Calculated properties

AsH3 adsorbed on Si(111), with one H on each top Si atom, coverage 0.87 per nm², intact; r2SCAN+rVV10; deformation energy of the surface 0.00 eV; deformation energy of the adsorbate 0.00 eV; interaction energy (E_int) of the distorted fragments, adsorbate and surface -0.13 eV; nonlocal vdW term of the adsorption energy -0.10 eV; zero-point energy change upon adsorption (ΔZPE) 0.02 eV; maximum harmonic frequency of the adsorbate 2198 cm⁻¹
BuOH adsorbed on α-cristobalite SiO2(101) with 2.4 OSiMe3 and 2.4 OH per nm², coverage 0.61 per nm², intact; r2SCAN+rVV10 (remark: one of several forms of this termination); deformation energy of the surface 0.17 eV; deformation energy of the adsorbate 0.03 eV; interaction energy (E_int) of the distorted fragments, adsorbate and surface -1.10 eV; nonlocal vdW term of the adsorption energy -0.41 eV
EtOH adsorbed on fluorinated α-Al2O3(0001), with 15.3 bridging F per nm², coverage 0.73 per nm², intact; r2SCAN+rVV10; deformation energy of the surface 0.02 eV; deformation energy of the adsorbate 0.00 eV; interaction energy (E_int) of the distorted fragments, adsorbate and surface -0.31 eV; nonlocal vdW term of the adsorption energy -0.17 eV
Ta(NtBu)(NEt2)3 adsorbed on amorphous HfO2 with 6.7 OH per nm², coverage 0.42 per nm², intact; r2SCAN+rVV10 (remark: one small patch, and a learned potential made the glass; at best metastable, as a reacted form is lower in r2SCAN+rVV10); deformation energy of the surface 0.19 eV; deformation energy of the adsorbate 0.16 eV; interaction energy (E_int) of the distorted fragments, adsorbate and surface -1.86 eV; nonlocal vdW term of the adsorption energy -1.02 eV